Computed values

Task: estimate the r2SCAN result for Ce2N2Se [P-3m1, No. 164].
Answer: computed minimum direct band gap 1.14 eV

Task: estimate the PBE, from the Fermi surface result for the yttrium ruthenium rhodium boride Y2RuRhB4 [P21/m, No. 11].
Answer: directionally averaged Drude plasma energy 2.24 eV

Task: estimate the r2SCAN+rVV10 result for KGeBrF2 [P21].
Answer: V/N 24.3 Å^3/atom

Q: What does rev-vdW-DF2 give for CaSbS2I [C2/m]?
A: The theoretical density is 4.16 g/cm³ and the energy above the convex hull of competing phases is 29 meV atom⁻¹.